Computed values

NaBaTaS4 in P21/c by r²SCAN+rVV10 → average Na Bader charge 0.88 e, average Ba Bader charge 1.52 e, average Ta Bader charge 2.06 e, average S Bader charge -1.12 e
intermetallic LaMg₂In₂ in P4/nmm by r2SCAN meta-GGA → width of the hyperbolic region 0.00 eV, interband ε2 averaged over 800–2500 nm 34
KBH₄ (potassium borohydride) in R3̄m by r2SCAN meta-GGA → average QTAIM atomic volume of K 20.9 Å^3, average QTAIM atomic volume of B 4.2 Å^3, average QTAIM atomic volume of H 11.5 Å^3
Al4Si in I4/m by r2SCAN meta-GGA → average QTAIM atomic volume of Al 13.6 Å^3, average QTAIM atomic volume of Si 22.8 Å^3
intermetallic Hf₂V₃Ni in R3̄m by r2SCAN meta-GGA → product of resistivity and electron mean free path along the least favourable axis 17.8 ×10⁻¹⁶ Ω m²
intermetallic LaRuAl in Pnma by r2SCAN meta-GGA → principal EFG component Vzz at the La site -5.30 ×10²¹ V/m², electric field gradient asymmetry η at the lanthanum nucleus 0.98, modulus of the lanthanum nuclear quadrupole coupling e²Qq/h 26.4 MHz, max. NQR freq. (La) 5.07 MHz, principal EFG component Vzz at the Ru site -7.86 ×10²¹ V/m², electric field gradient asymmetry η at the ruthenium nucleus 0.10
potassium thallium molybdenum fluoride K₂TlMoF₆ in P2₁/c by r²SCAN+U → electron effective mass 1.10 m_0
radium lead thorium oxide Ra₂PbThO₆ in R3̄ by HSE06 hybrid DFT → calculated direct gap Eg^dir 4.26 eV, calculated band gap with SOC 3.35 eV, calculated direct band gap with SOC 4.28 eV
Mg6Au5Ge in Cmmm by r2SCAN meta-GGA → real relative permittivity (n² − k²) at 633 nm -29, imaginary part of the relative permittivity at 633 nm 13
La₂SbTe in P4/mmm by r²SCAN+rVV10 → La 5d partial density of states at the Fermi level per eV per La atom 0.59, La 4f partial density of states at the Fermi level per eV per La atom 0.12, Sb 5s partial density of states at the Fermi level per eV per Sb atom 0.002, Sb 5p partial density of states at the Fermi level per eV per Sb atom 0.087, Te 5s partial density of states at the Fermi level per eV per Te atom 0.002, Te 5p partial density of states at the Fermi level per eV per Te atom 0.052
intermetallic WRu₃ in P6̄m2 by r2SCAN meta-GGA → W 5d partial density of states at the Fermi level per eV per W atom 0.78, Ru 4d partial density of states at the Fermi level per eV per Ru atom 0.94
lanthanum magnesium nickel oxide La₂MgNiO₆ in R3̄ by r²SCAN+U → average QTAIM atomic volume of La 17.1 Å^3, average QTAIM atomic volume of Mg 4.2 Å^3, average QTAIM atomic volume of Ni 6.4 Å^3, average QTAIM atomic volume of O 11.5 Å^3
La4P2SeCl in P2/m by r²SCAN+rVV10 → product of resistivity and electron mean free path along the least favourable axis 35.5 ×10⁻¹⁶ Ω m²
hafnium tantalum boride HfTa₃B₄ in Pmm2 by r2SCAN meta-GGA → distance between nearest boron atoms 1.87 Å, shortest Ta–B bond length 2.40 Å, shortest Hf–B bond length 2.45 Å
sodium strontium iron arsenide NaSrFe₄As₄ in Cmmm by r2SCAN meta-GGA → Fe 3d PDOS per atom integrated over occupied states 6.7, centre of gravity of the occupied Fe 3d states with respect to the Fermi energy -3.32 eV, As 4s PDOS per atom integrated over occupied states 1.7, centre of gravity of the occupied As 4s states with respect to the Fermi energy -11.56 eV, As 4p PDOS per atom integrated over occupied states 4.2, centre of gravity of the occupied As 4p states with respect to the Fermi energy -3.51 eV
Pb₄VSb₃O₁₃ in Cm by r²SCAN+U → distance to the convex hull 0.0 meV per atom, crystallographic density Dx 8.31 g/cc, spin-orbit-corrected formation energy per atom -1.661 eV atom⁻¹